Calculated properties

r2SCAN ΔSCF on r2SCAN+rVV10 geometries run on pristine W(110), Si atom (in ClSi; bonded to Cl, and to 4 W of the surface) of reacted SiCl4 (split into ClSi (on W) and 3 × Cl (on W)), adsorption density 0.88 nm⁻² (remark: not checked against measurements; other products may be lower) finished: Si 2p3/2 binding energy shift relative to Si bonded to 4 Cl in gas-phase SiCl₄, with the work function of the adsorbate-free surface added = -5.94 eV, initial-state Si 2p3/2 CLS vs Si bonded to 4 Cl in SiCl₄(g), after adding Φ of the adsorbate-free surface = -2.52 eV, final-state (FS) term of the Si 2p3/2 CLS (ref. Si bound to 4 Cl in SiCl₄ gas, adsorbate-free surface WF added) = -3.42 eV
HSE06 ΔSCF on r2SCAN+rVV10 geometries run on HfO₂(1̄11) (monoclinic, hydroxylated, 2.3 terminal OH nm⁻² + 2.3 bridging OH nm⁻²), Si atom (in Cl3Si; bonded to 3 Cl, and to 2 O of the surface) of reacted SiCl4 (split into Cl3Si (on Hf and O) and Cl (on Hf)), adsorption density 0.76 nm⁻² (remark: not checked against measurements; other products may be lower) finished: Si 2p3/2 binding energy shift relative to Si bonded to 4 Cl in gas-phase SiCl₄ = -1.63 eV
r2SCAN ΔSCF on r2SCAN+rVV10 geometries run on pristine Ir(111), Si atom (in Cl2Si; bonded to 2 Cl, and to 3 Ir of the surface) of reacted SiHCl3 (split into Cl2Si (on Ir), H (on Ir) and Cl (on Ir)), adsorption density 0.98 nm⁻² (remark: not checked against measurements; other products may be lower) finished: work-function-corrected Si 2p3/2 binding-energy shift (φ of the adsorbate-free surface added) relative to Si coordinated by H and 3 Cl in the free SiHCl₃ molecule = -3.20 eV, initial-state part of the Si 2p3/2 shift (relative to Si bonded to H and 3 Cl in gaseous SiHCl3, after adding the adsorbate-free surface's work function) = -0.02 eV, final-state (screening) part of the Si 2p3/2 shift (relative to Si bonded to H and 3 Cl in gaseous SiHCl3, after adding the adsorbate-free surface's work function) = -3.18 eV
r2SCAN ΔSCF on r2SCAN+rVV10 geometries run on bare RuAl(110) surface, Si atom (bonded to 3 C and Cl) of intact adsorbed SiMe3Cl, adsorption density 1.00 nm⁻² (remark: not checked against measurements; at best metastable, as a reacted form is lower; the hole is probably overscreened in this small cell) finished: binding-energy shift ΔE_B of the Si 2p3/2 level from that of Si bound to 3 C and Cl in gaseous (CH3)3SiCl after addition of the adsorbate-free surface's work function φ = -0.70 eV, final-state (screening) part of the Si 2p3/2 shift (relative to Si bonded to 3 C and Cl in gaseous SiMe3Cl, after adding the adsorbate-free surface's work function) = -1.89 eV
r2SCAN ΔSCF on r2SCAN+rVV10 geometries run on α-cristobalite SiO2(101) with 4.9 single silanols per nm², Si atom (in F2Si; bonded to 2 F, and to O and Si of the surface) of reacted SiF2 (turned into F2HOSi (with OH from the slab, on Si)), coverage 0.61 per nm² (remark: not checked against measurements; other products may be lower) finished: Si 2p3/2 binding energy shift relative to Si bonded to 2 F in gas-phase SiF₂ = -1.61 eV, initial-state part of BE(Si 2p3/2) − BE(2p3/2 of Si bonded to 2 F in SiF₂ gas) = 0.09 eV, final-state contribution to the Si 2p3/2 core-level shift relative to Si bonded to 2 F in gas-phase SiF₂ = -1.70 eV
PBEsol ΔSCF on r2SCAN+rVV10 geometries run on CoSi₂(111) without adsorbates, its outer trilayer consisting of one Co plane between two Si planes, Si atom (bonded to 2 H and 2 I) of intact adsorbed SiH2I2, adsorption density 0.91 nm⁻² (remark: not checked against measurements; at best metastable, as a reacted form is lower) finished: Si 2p3/2 core-electron binding energy shift (ΔCEBE) from Si attached to 2 H and 2 I in an isolated SiH₂I₂ molecule after adding the work function of the surface without adsorbate = -1.78 eV
r2SCAN ΔSCF on r2SCAN+rVV10 geometries run on p(2×2) asymmetric-dimer phase of clean Si₀.₅Ge₀.₅(100), Si atom (in Cl2HSi; bonded to H and 2 Cl, and to Ge of the surface) of reacted SiHCl3 (split into Cl2HSi (on Ge) and Cl (on Si)), adsorption density 0.82 nm⁻² (remark: not checked against measurements; one random arrangement of the alloy; other products may be lower) finished: shift in silicon 2p3/2 binding energy from that of silicon bonded to H and 3 Cl in SiHCl₃ vapour = -2.84 eV, initial-state part of the Si 2p3/2 shift (relative to Si bonded to H and 3 Cl in gaseous SiHCl3) = -0.55 eV, final-state (screening) part of the Si 2p3/2 shift (relative to Si bonded to H and 3 Cl in gaseous SiHCl3) = -2.29 eV
RPBE ΔSCF on r2SCAN+rVV10 geometries run on pristine Cu(111), Si atom (bonded to 3 H and C, and to 2 Cu of the surface) of intact adsorbed SiH3Me, adsorption density 1.14 nm⁻² (remark: not checked against measurements) finished: core-level Si 2p3/2 binding-energy shift (relative to Si bonded to 3 H and C in gaseous SiH3Me, after adding the adsorbate-free surface's work function) = -1.83 eV
PBEsol ΔSCF on r2SCAN+rVV10 geometries run on clean a-InGaZnO₄ slab, Si atom (bonded to 2 H and 2 I, and to O of the surface) of intact adsorbed SiH2I2, adsorption density 0.86 nm⁻² (remark: not checked against measurements; one small patch, and a learned potential made the glass; at best metastable, as a reacted form is lower) finished: Si 2p3/2 BE shift relative to gas-phase SiH₂I₂ (Si bonded to 2 H and 2 I) = -0.05 eV
HSE06 ΔSCF on r2SCAN+rVV10 geometries run on adsorbate-free Si(100) with buckled Si-Si dimers in a p(2×2) arrangement, Si atom (in C3H9Si; bonded to 3 C, and to Si of the surface) of the adsorbed product of the step SiMe3(NMe2) → SiMe3* + NMe2*, adsorption density 0.85 nm⁻² (remark: not checked against measurements; the product may have lower forms) finished: Si 2p3/2 core-level shift relative to Si bonded to N and 3 C in gas-phase SiMe3(NMe2) = -0.93 eV
RPBE ΔSCF on r2SCAN+rVV10 geometries run on bare (010) surface of NiSi (space group Pnma, b < a and b < c), Si atom (in I2Si; bonded to 2 I, and to 2 Si of the surface) of reacted SiI4 (split into I2Si (on Ni and Si) and 2 × I (on Ni and Si)), adsorption density 0.89 nm⁻² (remark: not checked against measurements; the thin slab distorts; the surface is metastable, as it has a lower form; other products may be lower) finished: Si 2p3/2 binding energy shift relative to Si bonded to 4 I in gas-phase SiI₄, with the work function of the adsorbate-free surface added = -3.83 eV
RPBE ΔSCF on r2SCAN+rVV10 geometries run on pristine Ru(0001), Si atom (bonded to C and 3 Cl) of intact adsorbed Si(nPr)Cl3, adsorption density 0.99 nm⁻² (remark: not checked against measurements; at best metastable, as a reacted form is lower) finished: core-level Si 2p3/2 binding-energy shift (relative to Si bonded to C and 3 Cl in gaseous Si(nPr)Cl3, after adding the adsorbate-free surface's work function) = -1.26 eV
RPBE ΔSCF on r2SCAN+rVV10 geometries run on pristine Mo(110), Si atom (bonded to 2 H and 2 Cl, and to 3 Mo of the surface) of intact adsorbed SiH2Cl2, adsorption density 0.89 nm⁻² (remark: not checked against measurements; at best metastable, as a reacted form is lower) finished: Si 2p3/2 core-electron binding energy shift (ΔCEBE) from Si attached to 2 H and 2 Cl in an isolated SiH₂Cl₂ molecule after adding the work function of the surface without adsorbate = -3.25 eV
r2SCAN ΔSCF on r2SCAN+rVV10 geometries run on bare monoclinic ZrO2(-111), Si atom (in Cl4Si2; bonded to 2 Cl and Si, and to O of the surface; one of 2 alike) of reacted Si2Cl6 (split into Cl4Si2 (on O and Zr) and 2 × Cl (on Zr)), coverage 0.75 per nm² (remark: not checked against measurements; other products may be lower) finished: Si 2p3/2 binding energy shift relative to Si bonded to 3 Cl and Si in gas-phase Si₂Cl₆ = -1.38 eV, Si 2p3/2 chemical shift in the initial-state approximation, referenced to silicon bonded to 3 Cl and one Si in the free Si₂Cl₆ molecule = -0.45 eV, core-hole screening contribution to the Si 2p3/2 binding energy shift with respect to Si bound to 3 Cl and another Si in gaseous Si₂Cl₆ = -0.93 eV
PBEsol ΔSCF on r2SCAN+rVV10 geometries run on bare TiSi₂ (001) substrate (C54 phase), Si atom (in Cl2HSi; bonded to H and 2 Cl, and to Si of the surface) of reacted SiHCl3 (split into Cl2HSi (on Si and Ti) and Cl (on Ti)), adsorption density 0.64 nm⁻² (remark: not checked against measurements; the thin slab distorts; the surface is metastable, as it has a lower form; other products may be lower) finished: work-function-corrected Si 2p3/2 binding-energy shift (φ of the adsorbate-free surface added) relative to Si coordinated by H and 3 Cl in the free SiHCl₃ molecule = -3.94 eV
HSE06 ΔSCF on r2SCAN+rVV10 geometries run on a-Al₂O₃ with F coverage of 7.2 nm⁻², Si atom (bonded to 2 H and 2 Cl) of intact adsorbed SiH2Cl2, adsorption density 0.90 nm⁻² (remark: not checked against measurements; one small patch, and a learned potential made the glass; the surface is metastable, as it has a lower form) finished: Si 2p3/2 BE shift relative to gas-phase SiH₂Cl₂ (Si bonded to 2 H and 2 Cl) = 0.10 eV
r2SCAN ΔSCF on r2SCAN+rVV10 geometries run on (0001) surface of β-Si₃N₄ with NH₂ and NH coverages of 6.0 and 6.0 nm⁻², Si atom (in Cl4Si2; bonded to Cl and Si, and to 2 N of the surface) of the adsorbed product of the step N-H* + N-Si(SiCl3)Cl2* → (N)2Si(SiCl3)Cl* + HCl (earlier: Si2Cl6 binds at N-H and loses Cl as HCl; SiCl3 = trichlorosilyl), adsorption density 0.67 nm⁻² (remark: not checked against measurements; the product may have lower forms) finished: Si 2p3/2 binding energy shift relative to Si bonded to 3 Cl and Si in gas-phase Si₂Cl₆ = -4.20 eV, Si 2p3/2 chemical shift in the initial-state approximation, referenced to silicon bonded to 3 Cl and one Si in the free Si₂Cl₆ molecule = -3.10 eV, core-hole screening contribution to the Si 2p3/2 binding energy shift with respect to Si bound to 3 Cl and another Si in gaseous Si₂Cl₆ = -1.10 eV
r2SCAN ΔSCF on r2SCAN+rVV10 geometries run on bare NiAl(110) surface, Si atom (bonded to H and N, and to 2 Ni of the surface) of intact adsorbed SiH3(NiPr2), adsorption density 1.08 nm⁻² (remark: not checked against measurements; partly dissociated, with a bond stretched by over 18%) finished: vacuum-referenced Si 2p3/2 BE shift (adsorbate-free substrate's work function added) from the gas-phase SiH₃(NiPr₂) value for Si with bonds to 3 H and N = -1.15 eV, initial-state part of the Si 2p3/2 shift (relative to Si bonded to 3 H and N in gaseous SiH3(NiPr2), after adding the adsorbate-free surface's work function) = 1.81 eV, final-state (screening) part of the Si 2p3/2 shift (relative to Si bonded to 3 H and N in gaseous SiH3(NiPr2), after adding the adsorbate-free surface's work function) = -2.96 eV
RPBE ΔSCF on r2SCAN+rVV10 geometries run on bare TiN(100), Si atom (bonded to 4 H, and to N of the surface) of intact adsorbed SiH4, coverage 0.86 per nm² (remark: not checked against measurements) finished: Si 2p3/2 binding energy shift relative to Si bonded to 4 H in gas-phase SiH₄, with the work function of the adsorbate-free surface added = -3.12 eV
PBEsol ΔSCF on r2SCAN+rVV10 geometries run on bare AlN(101̄0) surface, Si atom (in C4H12NSi; bonded to 2 C and N, and to N of the surface) of reacted SiMe2(NMe2)2 (split into C4H12NSi (on Al and N) and C2H6N (on Al)), adsorption density 1.08 nm⁻² (remark: not checked against measurements; other products may be lower) finished: Si 2p3/2 core-level shift relative to Si bonded to 2 N and 2 C in gas-phase SiMe2(NMe2)2 = 0.19 eV